Computed values

## C15 TaV2 (Fd-3m), neutral Ta vacancy, Ta-rich
DFT-r2SCAN results
remark: ends as V on Ta's site beside a vacancy of V
formation energy: 3.29 eV

## Zr5ZnSn3 (P63/mcm), neutral vacancy on the Sn sublattice, Sn-rich
DFT-r2SCAN results
remark: ends as Zn on Sn's site beside a vacancy of Zn
formation energy: 2.52 eV

## tetragonal scheelite bismuth vanadium tetraoxide (I41/a), neutral vacancy on the O sublattice, O-rich
DFT-r2SCAN results
formation energy: 3.87 eV

## In2TiO5 (Pnma), neutral Ti vacancy, Ti-rich
DFT-r2SCAN results
formation energy: 13.93 eV